r2SCAN meta-GGA run on zinc-blende BN, interstitial vanadium diffusion, path: the lowest for long-range travel, charge +2 (remark: a change of spin could lower the barrier; a rival form or path lies close; not checked against measurements) finished: lowest principal value of the saddle's elastic dipole less the ground state's orientation average (positive if it expands the crystal) = -12.1 eV, middle principal value of the saddle's elastic dipole less the ground state's orientation average (positive if it expands the crystal) = -2.4 eV, highest principal value of the saddle's elastic dipole less the ground state's orientation average (positive if it expands the crystal) = 3.0 eV
r2SCAN meta-GGA run on cuprite (Cu2O), interstitial palladium diffusion, path: the lowest for long-range travel, charge 0 (remark: a rival form or path lies close; not checked against measurements) finished: lowest principal value of the saddle's elastic dipole less the ground state's orientation average (positive if it expands the crystal) = -3.5 eV, middle principal value of the saddle's elastic dipole less the ground state's orientation average (positive if it expands the crystal) = -2.8 eV, highest principal value of the saddle's elastic dipole less the ground state's orientation average (positive if it expands the crystal) = 4.2 eV